Computed values

| formula | space group | case | theory | result |
|---|---|---|---|---|
| OPb | - | isolated sheet, uniaxial strain of +2% parallel to the shortest primitive vector, no Poisson relaxation | DFT-PBEsol | E_strain 0.925 meV/atom; uniaxial stress (tension positive) 0.532 N/m |
| ordered Ga0.5Al0.5BN2 | P3m1 | -1.5% (0001) biaxial strain | MACE-MPA-0 (machine-learned potential) | E_strain 6.508 meV/atom; avg. in-plane stress (+ = tension) -8.499 GPa |
| ordered SnS1.25Se0.75 | Cm | -3% (100) biaxial strain | PET-OMAD-S (machine-learned potential) | E_strain 10.15 meV/atom; avg. in-plane stress (+ = tension) -2.431 GPa |
| Ge2MgN4Sn | Cm | -1.2% (001) biaxial strain | PET-MAD-S 1.6+D3(BJ) (machine-learned potential) | E_strain 2.399 meV/atom; avg. in-plane stress (+ = tension) -2.556 GPa |
| Y2Mn2O7 | Fd-3m | +2% biaxial strain in the (110) plane, other dimensions held | SevenNet-0 (machine-learned potential) | E_strain 11.29 meV/atom; avg. in-plane stress (+ = tension) 7.477 GPa |
| ordered W0.25Mo0.75Se2 | P-6m2 | [0001]–[11-20] shear strain: +3% | PBE+D3(BJ) | E_strain 1.214 meV/atom; shear stress component 0.638 GPa |
| Bi3Sb | R3m | +1.5% (0001) biaxial strain | DFT-PBEsol | E_strain 3.707 meV/atom; avg. in-plane stress (+ = tension) 1.166 GPa |
| GeNiPtSi | Pm | -1.5% (010) biaxial strain | MACE-MPA-0 (machine-learned potential) | E_strain 3.115 meV/atom; avg. in-plane stress (+ = tension) -2.300 GPa |
| C | - | isolated sheet, under an in-plane biaxial strain of +1.6% | WC | E_strain 14.92 meV/atom; avg. in-plane σ2D (tension > 0) 6.338 N/m |
| ordered TiSi0.5Ge0.5 | P2/m | +3% (001) biaxial strain | PET-OMAD-S (machine-learned potential) | E_strain 17.48 meV/atom; avg. in-plane stress (+ = tension) 5.996 GPa |
| ordered YSc1.5In0.5N3 | Cm | -3.6% (001) biaxial strain | SevenNet-0 (machine-learned potential) | E_strain 36.59 meV/atom; avg. in-plane stress (+ = tension) -13.04 GPa |
| cubic O3SrTi | - | +0.8% strain applied along the [111] axis | rigid-ion Morse (force field) | E_strain 0.722 meV/atom; stress along the uniaxial loading direction (positive for tension) 2.393 GPa |